Formula	Symmetry	Functional	Formation energy [eV atom⁻¹]
Y2MgPt4Zn3	P-4m2	r²SCAN	-0.9